Computed values

| Compound | System | Theory | Remark | Enthalpy at 298 K relative to the separated reactants [kJ/mol] |
|---|---|---|---|---|
| initial complex formed between Ta(OH)I4 and H2O in the gas phase before protolytic cleavage to Ta(OH)2I3 and HI | S = 0 | r2SCAN-D4//ωB97X-D3(BJ) | not checked against measurements | -67.9 |
| product complex for the gas-phase silylation reaction HfI4 + SiH2Cl2 → Hf(SiHCl2)I3 + HI | S = 0 | ωB97M-V//ωB97X-D3(BJ) | not checked against measurements | 146.7 |
| product complex for the gas-phase abstraction reaction Ti(CH3)Cl3 + OH → Ti(CH2)Cl3 + H2O | calculated as a doublet | ωB97M-V//ωB97X-D3(BJ) | not checked against measurements | -114.0 |
| the product complex of the gas-phase protolysis ScCp2Cl + HI → ScCp2I + HCl | singlet | PBE0-D3(BJ)//ωB97X-D3(BJ) | not checked against measurements | -46.7 |
| reactant complex (RC) for the ligand-exchange reaction HfHI3 + AlH3 → HfH2I2 + AlH2I in the gas phase | S = 0 | ωB97M-V//ωB97X-D3(BJ) | not checked against measurements | -160.9 |
| reactant complex of the gas-phase protolysis Ir(cod)Cp + HI → Ir(cod)I + CpH | singlet; cod: 1,5-cyclooctadiene | PW6B95-D3(BJ)//ωB97X-D3(BJ) | not checked against measurements | -28.7 |
| product complex of the gas-phase abstraction Si(CH3)3(N(CH3)2) + F → Si(CH2)(CH3)2(N(CH3)2) + HF | calculated as a doublet | PW6B95-D3(BJ)//ωB97X-D3(BJ) | not checked against measurements | -184.8 |
| intermediate of the gas-phase ligand exchange Mo(CH2CHCH2)Cp(CO)2 + GeH4 → MoHCp(CO)2 + GeH3CH2CHCH2 | S = 0, has the new Mo–H bond and the Mo–C bond to be cleaved, lacks the other reacting bonds | PBE0-D3(BJ)//ωB97X-D3(BJ) | not checked against measurements | 81.5 |
| product complex of the gas-phase reaction Ru(C2H5)Cp(CO)2 + SiH(OSiH3)3 → RuH(C2H5)(CO)2 + Si(OSiH3)3(cyclo[CHCHCHCHCH]) | singlet; second reactant: a molecular model of a hydride; surface modeled: silica | ωB97M-V//ωB97X-D3(BJ) | not checked against measurements | 65.6 |
| intermediate of the gas-phase reaction Zr(N(CH3)2)4 + Si(NH2)4 → Zr(N(CH3)2)3(NH2) + Si(NH2)3(N(CH3)2) | singlet, with both the old and the new bonds; second reactant: a molecular model of an amino group; surface modeled: silicon nitride | PBE0-D3(BJ)//ωB97X-D3(BJ) | not checked against measurements | -64.0 |
| reactant complex of the gas-phase abstraction Cu(P(CH3)3)Cp + NH2 → Cu(P(CH2)(CH3)2)Cp + NH3 | calculated as a doublet | ωB97M-V//ωB97X-D3(BJ) | not checked against measurements | -86.5 |
| reactant complex of the gas-phase reaction Hf(CH3O)(MeCp)2(CH3) + HOSiH2OSiH2OH → Hf(OSiH2OSiH2OH)(MeCp)2(CH3) + CH3OH | singlet; path: proton relay through the neighboring OH; second reactant: a molecular model of a pair of neighbouring silanols; surface modeled: silica | PBE0-D3(BJ)//ωB97X-D3(BJ) | not checked against measurements | -59.4 |
| reactant complex of the gas-phase reaction Al(CH3CH(CH3)O)(CH3)2 + SiCl(OSiH3)3 → Al(CH3CH(CH3)O)(CH3)Cl + Si(CH3)(OSiH3)3 | singlet; second reactant: a molecular model of a chloride; surface modeled: silica | PW6B95-D3(BJ)//ωB97X-D3(BJ) | not checked against measurements | -100.9 |
| reactant complex of the gas-phase oxidative addition Rh(Me-amd)(CO)2 + Cl2 → Rh(Me-amd)Cl2(CO)2 | singlet; Me-amd: N,N'-dimethylacetamidinate | ωB97M-V//ωB97X-D3(BJ) | not checked against measurements | -25.7 |
| intermediate of the gas-phase ligand exchange Cu(hfac)(cod) + AlH3 → CuH(cod) + AlH2(hfac) | singlet, with both the old and the new bonds; cod: 1,5-cyclooctadiene, hfac: hexafluoroacetylacetonate | ωB97M-V//ωB97X-D3(BJ) | not checked against measurements | -141.7 |
| reactant complex of the gas-phase ligand exchange Hf(N(CH3)2)3Cp + Al(CH3)3 → Hf(N(CH3)2)2(CH3)Cp + Al(N(CH3)2)(CH3)2 | S = 0 | PW6B95-D3(BJ)//ωB97X-D3(BJ) | not checked against measurements | -102.7 |
| reactant complex (RC) for the ligand-exchange reaction NiCl2 + AlH(CH3)2 → NiHCl + Al(CH3)2Cl in the gas phase | multiplicity = 3 | ωB97M-V//ωB97X-D3(BJ) | not checked against measurements | -115.8 |
| an intermediate of the gas-phase ligand exchange TiHF3 + AlH3 → TiH2F2 + AlH2F | singlet, with both the old and the new bonds | r2SCAN-D4//ωB97X-D3(BJ) | not checked against measurements | -114.5 |
| reactant complex of the gas-phase protolysis SiH(N(CH3)2)3 + HCl → SiCl(N(CH3)2)3 + H2 | S = 0 | r2SCAN-D4//ωB97X-D3(BJ) | not checked against measurements | -45.9 |
| initial complex formed between Rh(NH2)2F4 and NH3 in the gas phase before protolytic cleavage to Rh(NH2)3F3 and HF | 2S + 1 = 4 | PW6B95-D3(BJ)//ωB97X-D3(BJ) | not checked against measurements | -33.6 |
| the product complex of the gas-phase ligand exchange NbCl5 + In(CH3)3 → Nb(CH3)Cl4 + In(CH3)2Cl | singlet | PBE0-D3(BJ)//ωB97X-D3(BJ) | not checked against measurements | -111.1 |
| reactant complex of the gas-phase ligand exchange Ni(acac)2 + SiH3N(CH3)2 → Ni(N(CH3)2)(acac) + SiH3OC(CH3)(CHC(CH3)(O)) | triplet; acac: acetylacetonate | PW6B95-D3(BJ)//ωB97X-D3(BJ) | not checked against measurements; a ground state's spin is unsure | -71.1 |
| initial complex formed between WO(NH2)Cl3 and NH3 in the gas phase before protolytic cleavage to WO(NH2)2Cl2 and HCl | S = 0 | PW6B95-D3(BJ)//ωB97X-D3(BJ) | not checked against measurements | -95.8 |
| initial complex formed between GeCl2(OH)2 and H2O in the gas phase before protolytic cleavage to GeCl(OH)3 and HCl | S = 0 | r2SCAN-D4//ωB97X-D3(BJ) | not checked against measurements | -33.3 |